trigonal Al2Ga3InN6 (No. 156), under biaxial strain of -2.25% in the (0001) plane by GGA-PBEsol -> effective mass of electrons 0.22 m_e
orthorhombic GaScYN3 (No. 65) by GGA-PBEsol -> effective mass of electrons 0.23 m_e
monoclinic WSnO5 (No. 6), +1.6% biaxial strain in (001), no Poisson relaxation by GGA-PBEsol (remark: doubtful) -> effective mass of electrons 0.57 m_e
trigonal ZnMgSSe (No. 156), under biaxial strain of -1.5% in the (0001) plane by TASK -> effective mass of electrons 0.26 m_e
cubic PbZrBa2O6 (No. 225) by optB88-vdW -> effective mass of electrons 0.37 m_e
trigonal LiNaS2 (No. 156), under biaxial strain of +0.5% in the (0001) plane by GGA-PBEsol (remark: doubtful: the differences between the cells may be largely numerical noise or rounding) -> effective mass of electrons 0.52 m_e
monoclinic KSbS2 (No. 15), +3.38% shear deformation between [001] and [010] by GGA-PBEsol -> effective mass of electrons 0.45 m_e
monoclinic ZnCd3SSe3 (No. 8), under biaxial strain of +3% in the (001) plane by GGA-PBE -> effective mass of electrons 0.07 m_e
rhombohedral AlGa5N6 (No. 146) by DFT-LDA -> effective mass of electrons 0.20 m_e
quartz (SiO2) (No. 152), under biaxial strain of -1.5% in the (0001) plane by PBE+D3(BJ) -> effective mass of electrons 0.49 m_e [experimental value: SiO2 (amorphous): electron mass = 0.5 m_e (film, tunnelling effective mass, thermally grown thin oxide, Fowler-Nordheim tunnelling)]
monoclinic NbSe2Br2 (No. 12), under biaxial strain of +2.4% in the (001) plane by PBE+D3(BJ) -> effective mass of electrons 0.56 m_e
rhombohedral Sc2GeHfO6 (No. 148), under 3 GPa by r2SCAN meta-GGA -> effective mass of electrons 1.26 m_e
trigonal ScGa3In2N6 (No. 156), at the lattice parameters of In2Ga3AlN6 by RPBE -> effective mass of electrons 0.18 m_e
Ga3AlAs3Sb (Cm), +0.8% uniaxial strain along [001] by r2SCAN meta-GGA -> effective mass of electrons 0.07 m_e
trigonal MgGe2ZrO5 (No. 156), under biaxial strain of +1.5% in the (0001) plane by r²SCAN+rVV10 (remark: doubtful) -> effective mass of electrons 0.69 m_e
cuprite Cu2O by GGA-PBEsol -> effective mass of electrons 0.95 m_e [experimental value: electron mass = 0.99 m_e (cuprite, polaron mass, uncorrected)]
KNaCl2 (P-3m1), +1.5% biaxial strain in the (0001) plane by GGA-PBEsol -> effective mass of electrons 0.42 m_e
monoclinic MoWSe2Te2 (No. 8), uniaxial strain ∥ [010]: +1.2% by DFT-LDA -> effective mass of electrons 0.53 m_e
orthorhombic BiSeI (No. 62) by PBE+D3(BJ) -> effective mass of electrons 0.26 m_e
tetragonal Zn2CdMgO4 (No. 139) by DFT-LDA -> effective mass of electrons 0.20 m_e
monoclinic Zn2GeSiN4 (No. 4), +2.25% shear deformation between [001] and [010] by GGA-PBEsol -> effective mass of electrons 0.26 m_e
Ag3NbO4 (C2/c) by GGA-PBE -> effective mass of electrons 3.18 m_e
monoclinic Zr2SrBaO6 (No. 6) by GGA-PBE -> effective mass of electrons 0.56 m_e
hexagonal NbAlC2 (No. 186), at the lattice parameters of GaNbC2 by r2SCAN meta-GGA -> effective mass of electrons 0.35 m_e